Simulation summary

1. Fe₃Te₈ in R3̄, nickel dopant on an iron site (Ni_Fe), 1 in 9: r2SCAN meta-GGA lattice constant a 9.217 Å, lattice constant c 11.02 Å, mean distance from the doped site to its 6 nearest neighbours 2.663 Å, change in volume per atom -0.063 %
2. Ag₂BeGeS₄ in I4̄: r2SCAN+D3(BJ) static permittivity 8.9
3. clinopyroxene CoSrGe₂O₆: r2SCAN meta-GGA energy of formation -2.04 eV/atom
4. BaCa2Mg in P4/mmm, (110) surface, 11.1 Å film: HSE06 hybrid DFT (remark: doubtful: it includes the strain energy of another functional's geometry) surface energy 0.40 J/m2
5. Cu₃Pt₃Co₂ in R3m, gallium dopant on a cobalt site (Ga_Co) (next to 6 Co and 6 Cu), 25% Ga: DFT (PBEsol) density of states within about 0.4 eV of the Fermi level 0.854 states/eV per atom, spin polarisation near the Fermi level -31.35 %, net spin moment of the cell 5.807 μB, largest spin moment on one atom 1.828 μB
6. ZnAg₄ in C2/m: DFT (PBEsol) energy of formation -0.03 eV/atom
7. CaCuO2 in P4/mmm, Ga substituting for Cu, 1 in 8: HSE06 hybrid DFT (remark: doubtful: it includes the strain energy of another functional's geometry) substitution energy -2.13 eV
8. Ga₂Ni₂Sr, film with its surfaces parallel to the (001) planes, about 9 Å thick (on the ordered crystal's own axes): SG4 work function 3.49 eV
9. Sn₃GeSSe₇ in Cm, phosphorus dopant on a selenium site (P_Se) (site 6 of 7), 1 in 21: rVV10 substitution energy 1.36 eV
10. CoLa₂Ba(112̄0) surface in P3̄m1, 6.1 Å film: r2SCAN meta-GGA surface energy 0.63 J/m2
11. AlInPSb in Cc, tin dopant on an antimony site (Sn_Sb), 1 in 8: TASK (remark: doubtful: the moment doesn't fit the electron count, so bands are partly filled on this k-mesh) net spin moment of the cell 0.833 μB, largest spin moment on one atom 0.131 μB
12. PbCa₂I₆ in P3̄1m, neutral hydrogen at an interstitial site (Hᵢ), 27-atom cell, from the pure elements: mBEEF (remark: doubtful: it includes the strain energy of another functional's geometry) defect formation energy 2.38 eV